hydroxylated hexagonal La2O3(0001) (10.0 OH/nm²), B atom (in B2H6; bonded to 4 H) of reacted B2H6 (rearranged), adsorbed at an areal density of 0.83/nm²; PBEsol ΔSCF on r2SCAN+rVV10 geometries (remark: not checked against measurements; one of several forms of this termination; the surface is metastable, as it has a lower form; other products may be lower; a little less sure, as it converged slowly); ΔBE(B 1s) vs. B bonded to 4 H and B in B2H6(g): -4.75 eV
non-crystalline In-Zn oxide of metal composition In:Zn = 1:3, Zn atom (bonded to 4 O; 3.65 Å from the defect) at interstitial H (charge +1; as a hydroxyl; nearest metals Zn at 2.3 Å, In at 2.5 Å, In at 2.5 Å, In at 2.7 Å and In at 2.8 Å); HSE06 on r2SCAN geometries (remark: such values missed their lab check; a learned potential made the glass); ⁶⁷Zn NQCC (C_Q): -6.3 MHz
Si•(O₂Si) dangling bond near the Si(110)/SiO2 boundary, 1.4 Å into the amorphous SiO2 from interface 1, total charge 0, reaction: among the atoms of Si• + H2S, a step that breaks S-H and forms Si-H; r2SCAN meta-GGA (remark: one path at one site in one model; the reactants have a lower arrangement; the products have a lower arrangement; not checked against measurements); energy of reaction (final minus initial state): -0.18 eV
HfC in Fm-3m, Zn migration by the vacancy mechanism, on Hf's site, paired with a vacancy of Hf, rich limits set by the pure elements or spontaneous vacancies, ignoring other compounds; RPBE on r2SCAN geometries (remark: the same calculation in r2SCAN missed its lab check; diffusion in real samples may be far faster); activation energy for diffusion including vacancy formation in the hafnium-rich limit: 10.12 eV; activation energy for diffusion including vacancy formation in the carbon-rich limit: 9.00 eV
amorphous-phase Ga2O3, O atom (bonded to 3 Ga; 2.59 Å from the defect) (the higher in shift of 2 such) at an O vacancy holding one H (charge -1; as H on metal; the missing O was bonded to 3 Ga; nearest metals Ga at 1.9 Å, Ga at 2.0 Å, Ga at 2.2 Å, Ga at 3.0 Å and Ga at 3.2 Å); r2SCAN meta-GGA (remark: not checked against measurements; a learned potential made the glass; metals trap two of the electrons; without the cell's charged background, about 0.2 eV higher per unit of positive charge; with the core hole its sign may differ); initial-state O 1s binding energy relative to the average for oxygen in the defect-free film: 0.55 eV; initial-state chemical shift of the O 1s XPS binding energy from the same atom's defect-free value: 0.52 eV
wurtzite Al0.67Sc0.33N(0001) capacitor with Ru(0001) electrodes under short-circuit boundary conditions, 8 cation planes thick, ordered alloy with zigzag chains of the rarer cation, hcp Ru strained to fit the film, abrupt single-domain model, with 2/3 N added for each outermost cation at its top interface; PBEsol on r2SCAN+rVV10 geometries (remark: not checked against measurements); ΦBn(P↑) − ΦBn(P↓), averaged over both interfaces: -0.21 eV; ΔE (Pup state minus P_down state): -1.90 J m⁻²
wet-etch scission of the Si-N bond in the silicon-rich nitride cluster Si(SiH3)2(NH2)-NHSiH3 by H3PO4, plus 3 explicit H2O, etchant conc. 1 M, proceeding associatively; ωB97M-V/SMD//B3LYP-D4 (remark: this method missed its lab check; rough, as its top isn't a saddle; ωB97M-V's Si-N barriers are far below those from measured etch rates); Gibbs free energy of activation ΔG‡ at 25 °C for the greatest climb from the reactants or any previously reached minimum: 19.1 kJ/mol; log10 of the per-bond transition state theory rate in s⁻¹ at 25 °C in 1 M etchant: 9.5; per-bond log_10(k_TST/L mol⁻¹ s⁻¹) at 25 °C in the dilute limit: 9.5
Al- and Ta-codoped o-Hf0.5Zr0.5O2 (Pca2₁), Al at 6.25% and Ta at 6.25% of the cation sublattice, coherent with the (001) plane of the polar phase at +2% biaxial strain, in its own most stable orientation, one SQS supercell (Hf14Zr14Al2Ta2O64); DFT (PBEsol) (remark: not checked against measurements); excess energy over the monoclinic thin film: 69.6 meV per formula unit